Computed values

With r2SCAN+rVV10, we obtain for one NO molecule in amorphous SiO2 of ordinary density, built by bond switching (at one cell's bottleneck, in a ring of 7 Si and 7 O atoms, centred 2.3 Å from the nearest atom of the undisturbed glass, closest contact N to O 2.52 Å, at the transition state) (remark: the glass is a bond-switching model; the search can miss sites where the gas takes an electron or reacts) a net Bader charge on the molecule of -0.06 e, a fraction of the free-molecule spin retained on the molecule of 0.97, a length of the intramolecular bond (r$_{intra}$) of 1.170 Å, a displacement of the most displaced atom of the amorphous host of 0.26 Å and a strain energy of the glass network of 0.31 eV.

With r2SCAN+rVV10, we obtain for one H2 molecule in silicon-rich hydrogenated amorphous silicon nitride (SiN:H) with 13% H (modelled as Si52N56H16) (at one cell's lowest site, centred 2.48 Å from the nearest atom of the undisturbed glass, closest contact H to H 2.20 Å, at rest) (remark: the glass is a bond-switching model) a net Bader charge on the molecule of -0.01 e, a length of the intramolecular bond (r$_{intra}$) of 0.748 Å, a displacement of the most displaced atom of the amorphous host of 0.67 Å and a strain energy of the glass network of 0.00 eV.

Calculations on one triplet O2 molecule in amorphous Hf2Si2O5N2 (at one cell's lowest site, centred 2.63 Å from the nearest atom of the undisturbed glass, closest contact O to O 2.66 Å, at rest) with r2SCAN+rVV10 (remark: a learned potential made the glass; the search can miss sites where the gas takes an electron or reacts) yield a net Bader charge on the molecule of -0.04 e, a fraction of the free-molecule spin retained on the molecule of 0.99, a length of the intramolecular bond (r$_{intra}$) of 1.225 Å, a displacement of the most displaced atom of the amorphous host of 0.13 Å and a strain energy of the glass network of 0.05 eV.

With r2SCAN+rVV10, we obtain for one N2 molecule in a-Ta$_3$N$_5$ (at one cell's lowest site, centred 2.24 Å from the nearest atom of the undisturbed glass, closest contact N to Ta 2.20 Å, at rest) (remark: a learned potential made the glass; bonds of the glass change; for the intact gas, which may also react with the glass) a net Bader charge on the molecule of -0.26 e, a length of the intramolecular bond (r$_{intra}$) of 1.120 Å, a displacement of the most displaced atom of the amorphous host of 0.49 Å and a strain energy of the glass network of 0.84 eV.

With r2SCAN+rVV10, we obtain for one CH4 molecule in a-GeSe$_2$ (at one cell's bottleneck, centred 2.5 Å from the nearest atom of the undisturbed glass, closest contact H to Se 2.51 Å, at the transition state) (remark: a learned potential made the glass) a net Bader charge on the molecule of -0.03 e, a longest intramolecular bond length of 1.090 Å, a displacement of the most displaced atom of the amorphous host of 0.78 Å and a strain energy of the glass network of 0.58 eV.

Calculations on one N2 molecule in a-La$_2$Si$_2$O$_7$ (at one cell's bottleneck, centred 1.9 Å from the nearest atom of the undisturbed glass, closest contact N to O 2.39 Å, at the transition state) with r2SCAN+rVV10 (remark: a learned potential made the glass; bonds of the glass change; what the saddle joins is unconfirmed; a lower path may be missing; the top is approximate, as no saddle converged) yield a net Bader charge on the molecule of -0.15 e, a length of the intramolecular bond (r$_{intra}$) of 1.123 Å, a displacement of the most displaced atom of the amorphous host of 0.88 Å, a strain energy of the glass network of 0.86 eV and a deformation energy E$_{def}$ remaining after guest removal of 0.03 eV.

With r2SCAN+rVV10, we obtain for one triplet O2 molecule in a-As$_2$Se$_3$ (at one cell's lowest site, centred 2.79 Å from the nearest atom of the undisturbed glass, closest contact O to As 2.81 Å, at rest) (remark: a learned potential made the glass; the search can miss sites where the gas takes an electron or reacts) a net Bader charge on the molecule of -0.17 e, a fraction of the free-molecule spin retained on the molecule of 0.93, a length of the intramolecular bond (r$_{intra}$) of 1.240 Å, a displacement of the most displaced atom of the amorphous host of 0.40 Å and a strain energy of the glass network of 0.07 eV.

With r2SCAN+rVV10, we obtain for one triplet O2 molecule in a-HfAl$_2$O$_5$ (at one cell's lowest site, centred 1.35 Å from the nearest atom of the undisturbed glass, closest contact O to Al 2.11 Å, at rest) (remark: a learned potential made the glass; bonds of the glass change; the search can miss sites where the gas takes an electron or reacts) a net Bader charge on the molecule of -0.19 e, a fraction of the free-molecule spin retained on the molecule of 0.91, a length of the intramolecular bond (r$_{intra}$) of 1.234 Å, a displacement of the most displaced atom of the amorphous host of 1.72 Å, a strain energy of the glass network of 1.05 eV and a deformation energy E$_{def}$ remaining after guest removal of 0.52 eV.